{"compound": "Ti8SiGeC4S2", "space_group": "Imm2, no. 44", "method": "DFT-r2SCAN", "average nearest-neighbor distance around Ge (CN = 6) [Å]": 2.729}
{"compound": "Y4N2S2Se", "space_group": "C2/m", "method": "DFT-PBEsol", "effective mass of electrons [m_0]": 1.02}
{"compound": "ZrTe", "system": "isolated sheet", "method": "r2SCAN+D3(BJ)-ATM", "WF [eV]": 3.72}
{"compound": "Cd3Mg2S5", "space_group": "R-3m, no. 166", "system": "substitutional Al impurity at the Cd site (site 2 of 2), substitution level 1/9", "method": "r2SCAN+SOC", "remark": "doubtful", "substitutional energy [eV]": 0.09}
{"compound": "HfS3", "space_group": "P2_1/m, no. 11", "method": "DFT-PBEsol", "theoretical largest spacing between adjacent energy levels near the Fermi level [eV]": 1.017, "theoretical HOMO-LUMO energy gap ΔE_HL [eV]": 1.017, "lab value": "optical gap = 1.95 eV (ZrSe3 type, diffuse reflectance spectroscopy)"}
{"compound": "NiIr9Fe2", "space_group": "P4/mmm, no. 123", "system": "substitutional Pd impurity at the Ni site, substitution level 1/4", "method": "mBEEF", "remark": "doubtful: it includes the strain energy of another functional's geometry", "substitutional energy [eV]": -3.24}
{"compound": "Fe4LuGe2", "system": "slab cut parallel to the (100) plane, roughly 10 Å in thickness, outermost Ge sites occupied by Pb", "method": "DFT-PBEsol", "WF [eV]": 4.23}
{"compound": "TlLi2AsS4", "space_group": "I-42m, no. 121", "system": "(100) facet, d_slab = 9.9 Å", "method": "DFT-r2SCAN", "theoretical energy gap [eV]": 2.03}
{"compound": "Fe2Nb2O7", "space_group": "C2/m", "system": "(010) surface, 4.0 Å film", "method": "DFT-r2SCAN", "net magnetization [μB/atom]": 0.73}
{"compound": "Mo2SeTe3", "space_group": "Cm", "method": "r2SCAN+rVV10", "average interlayer distance d [Å]": 7.006}
{"compound": "AuNi2Ta", "space_group": "Fmmm, no. 69", "method": "DFT-PBEsol", "electronic density of states near the Fermi level (within about 0.4 eV) [states/eV per atom]": 0.780, "modulus of rigidity (Hill average) [GPa]": 58.99, "Hill-averaged Young's modulus [GPa]": 163.2, "Poisson's ratio (Hill)": 0.383, "aggregate compressional wave velocity V_P [km s⁻¹]": 4.530, "transverse elastic wave velocity in the polycrystal [km s⁻¹]": 1.972}
{"compound": "Cu5Pd6Ge", "space_group": "Cmmm, no. 65", "system": "(010) facet, d_slab = 18.9 Å", "method": "DFT-PBEsol", "surface formation energy [J/m2]": 1.73}
{"compound": "Ti6ZrSb6", "space_group": "P6/mmm, no. 191", "system": "(10-11) facet, d_slab = 8.6 Å", "method": "DFT-PBEsol", "WF [eV]": 4.11}
{"compound": "GaRh2Mn", "space_group": "Fm-3m, no. 225", "system": "(110) facet, d_slab = 6.3 Å", "method": "DFT-PBEsol", "net magnetization [μB/atom]": 1.02}
{"compound": "Y3Mg5", "space_group": "Cmmm, no. 65", "system": "substitutional Zn impurity at the Mg site (site 3 of 3), substitution level 1/20", "method": "AM05", "electronic density of states near the Fermi level (within about 0.4 eV) [states/eV per atom]": 0.832}
{"compound": "SrHN", "space_group": "Cmcm, no. 63", "method": "DFT-PBEsol", "effective mass of electrons [m_0]": 0.30}